First-principles data

Formula, Theory, Remark, Adatom jump rate per path on the terrace at 25 °C [s⁻¹], Adatom jump rate per path on the terrace at 100 °C [s⁻¹], Adatom jump rate per path on the terrace at 250 °C [s⁻¹], Adatom jump rate per path on the terrace at 400 °C [s⁻¹]
single Fe adatom at a type-A step edge (square microfacet) of Ru(0001), transition-state theory on PBEsol, the same calculation in r2SCAN+rVV10 missed its lab check on barriers, 2.7e+07, 2.8e+08, 4e+09, 1.8e+10